Simulation summary

crystal  space group  case  functional  result
Cs<sub>5</sub>F<sub>4</sub>Cl  C2/m, no. 12  under +3.38% shear between [100] and [010]  PET-MAD-S 1.6 (machine-learned potential)  total energy per atom referenced to zero strain 1.709 meV/atom; shear stress 0.532 GPa
NbZn2Ga  P4/mmm  -0.75% uniaxial strain along [100]  PET-OMat-S (machine-learned potential)  total energy per atom referenced to zero strain 0.491 meV/atom; uniaxial stress (tension positive) -1.334 GPa
Hf<sub>2</sub>CN<sub>4</sub>  P-3m1, no. 164  -1% strain applied along the [0001] axis  r²SCAN  total energy per atom referenced to zero strain 1.158 meV/atom; uniaxial stress (tension positive) -2.886 GPa
AlNi<sub>7</sub>  I4/mmm, no. 139  under biaxial strain of +1.5% in the (100) plane  EAM (force field)  total energy per atom referenced to zero strain 2.253 meV/atom; mean in-plane stress σ<sub>∥</sub> (positive = tensile) 1.964 GPa
NbIrCo2  P4/mmm  -0.8% biaxial strain in the (110) plane  PET-OMat-S (machine-learned potential)  total energy per atom referenced to zero strain 2.774 meV/atom; mean in-plane stress σ<sub>∥</sub> (positive = tensile) -4.231 GPa
Zn<sub>3</sub>HgSTe<sub>3</sub>  P3m1, no. 156  under biaxial strain of +2.4% in the (10-10) plane  Stillinger-Weber (force field)  total energy per atom referenced to zero strain 8.303 meV/atom; mean in-plane stress σ<sub>∥</sub> (positive = tensile) 2.001 GPa
BiAlScLiO<sub>6</sub>  R3, no. 146  under uniaxial strain of +3% in the [1-100] direction, other dimensions fixed  r2SCAN+SOC  total energy per atom referenced to zero strain 7.307 meV/atom; uniaxial stress (tension positive) 6.934 GPa
HgCs<sub>2</sub>ClBr<sub>3</sub>  Immm, no. 71  under biaxial strain of +0.5% in the (100) plane  LDA  total energy per atom referenced to zero strain 0.234 meV/atom; mean in-plane stress σ<sub>∥</sub> (positive = tensile) 0.214 GPa